{"formula": "HfInS₅Sc", "sg": "P1̄", "xc": "r2SCAN+rVV10", "volume [Å³ per atom]": 22.3}
{"formula": "half-Heusler AsLiMn", "case": "(1 1 0) face", "xc": "r2SCAN", "surface energy [J/m²]": 0.77}
{"formula": "GaSi", "sg": "P1̄", "xc": "r2SCAN", "energy of formation [eV per atom]": 0.02}
{"formula": "As₂BeMn₆Nb₆Si₃", "sg": "P6̄", "xc": "r2SCAN+DMFT at 600 K with a fixed double counting", "magnetic ions' share of the states at the poorer edge of the gap by DMFT, taken as 0 if there is no gap or a wide band sets it [%]": 0.00}
{"formula": "Gd2Zn2O5", "sg": "P2/m", "xc": "r2SCAN", "remark": "the magnetic order is undecided", "largest atomic moment [μB]": 6.84, "magnetisation [T]": 0.45, "lead of parallel spins over the best other order [meV per magnetic atom]": -3}
{"formula": "SrMg2O3", "sg": "Cmc21", "xc": "r2SCAN", "energy of formation [eV per atom]": -2.85}
{"formula": "BaCuGeLiSe₄", "sg": "I4̄", "xc": "r2SCAN+rVV10", "shear modulus [GPa]": 19, "Young's modulus [GPa]": 49}
{"formula": "HMn₃Ru", "sg": "P4/mmm", "xc": "r2SCAN", "bulk modulus [GPa]": 125}
{"formula": "NaO₆ScV₂", "sg": "Pmc2₁", "case": "double counting: following, bands: r2scan, kelvin: 600", "xc": "r2SCAN+DMFT at 600 K, paramagnetic", "paramagnet's gap by DMFT [eV]": 0.0, "paramagnet's largest lasting local moment along one axis by DMFT [μB]": 0.53, "largest instantaneous local moment along one axis by DMFT [μB]": 1.56}
{"formula": "CrGa₂ScSe₆", "sg": "P2₁/c", "xc": "r2SCAN+rVV10", "net moment [μB per atom]": 0.00}
{"formula": "Al₂O₅Zr", "sg": "Pbam", "xc": "r2SCAN", "shear modulus [GPa]": 67, "Young's modulus [GPa]": 178}
{"formula": "SeTe₂Zn₃", "sg": "Cc", "case": "(0 1 0) face", "xc": "r2SCAN+rVV10", "surface energy [J/m²]": 0.46}
{"formula": "BaGeO₂", "sg": "P1̄", "xc": "r2SCAN", "energy above competing phases [meV/atom]": 91, "cohesive energy [eV/atom]": 5.19}
{"formula": "Y3Rh2Sb3", "sg": "P21/m", "case": "(11-3) surface", "xc": "r2SCAN", "surface energy [J/m²]": 0.90}
{"formula": "O₅Si₂Ti", "sg": "P1̄", "xc": "r2SCAN+U", "volume [Å³ per atom]": 13.3}
{"formula": "Ti11MnO4", "sg": "P63/mmc", "case": "u: 5.3, double counting: fixed, bands: r2scan, kelvin: 600", "xc": "r2SCAN+DMFT at 600 K with U = 5.3 eV, no U on the anions and a fixed double counting", "magnetic ions' share of the states at the poorer edge of the gap by DMFT, taken as 0 if there is no gap or a wide band sets it [%]": 0.00}